Computed values

Formula	System	Method	Remark	Standard deviation of the complete electron paramagnetic resonance line shape from hyperfine coupling to indium, gallium and hydrogen nuclei [mT]	Second-moment width √M$_2$ of the full In, Ga and H ESR hyperfine envelope omitting the nucleus with the largest share of M$_2$ [mT]	Spin delocalization (participation ratio, fraction of the ~170-atom cell)
non-crystalline InGaZnO$_4$	interstitial H (charge 0; as H on metal; nearest metals Zn at 1.7 Å, Ga at 2.4 Å, In at 2.7 Å, Zn at 2.8 Å and Ga at 2.9 Å)	r2SCAN meta-GGA	not checked against measurements; a learned potential made the glass; the structure isn't a minimum in HSE06; this form is never the stable one in HSE06	15.6	6.3	0.036